Q: What does rev-vdW-DF2 give for an ordered monolayer of the sulfonic acid C18H38O3S (R-SO3H → RSO3* + ½ H2, R = octadecyl) on clean Co(0001) (3.17 molecules/nm², 1 per cell) (remark: not checked against measurements; uncertain by about 0.2 μB)?
A: The Δμ_spin of the ferromagnetic slab (coated − uncoated) is 0.0 μB per molecule.